RuBiPb (Fdd2)
functional: r2SCAN+rVV10+SOC
remark: doubtful: the cell and its end members may not have kept one structure
E_mix (ref. RuBi2 and RuPb2, both Pnnm): 55.19 meV/atom